DFT results

a dielectric-dependent hybrid + spin-orbit coupling gives the PbSnxTi1−xO3 (x = 0.25)/PbZrxTi1−xO3 (x = 0.25) heterojunction, (001) orientation, at the in-plane lattice constant of BiScO3 a VBO (PbSn0.25Ti0.75O3 − PbZr0.25Ti0.75O3) of -0.0740 eV, a calculated E_g(PbSn0.25Ti0.75O3) of 2.54 eV and a calculated E_g(PbZr0.25Ti0.75O3) of 2.49 eV.
HSE06 + spin-orbit coupling predicts that the AlxGa1−xN (x = 0.9375)/InxAl1−xN (x = 0.0625) heterojunction, (10−10) orientation, at the in-plane lattice constant of Al0.25Ga0.75N (remark: this method failed a lab check: barrier for holes) has a VBO (Al0.9375Ga0.0625N − In0.0625Al0.9375N) of -0.193 eV.
HSE06 + spin-orbit coupling predicts that the aluminum phosphide/zinc sulfide heterojunction, (110) orientation, at the in-plane lattice constant of AlP has a VBO (AlP − ZnS) of 0.607 eV, a calculated E_g(AlP) of 2.25 eV and a calculated E_g(ZnS) of 3.18 eV.
a dielectric-dependent hybrid + spin-orbit coupling gives the β-(AlxGa1−x)2O3 (x = 0.375)/β-(AlxGa1−x)2O3 (x = 0.25) heterojunction, (001) orientation, at the in-plane lattice constant of β-Al0.75Ga1.25O3 (remark: this method failed a lab check: barrier for holes) a VBO (β-Al0.75Ga1.25O3 − β-Al0.5Ga1.5O3) of -0.0894 eV.